In4GaN2Sb3 (R3m) | r2SCAN (remark: without LO-TO splitting) | highest optical phonon frequency at Γ: 515 cm-1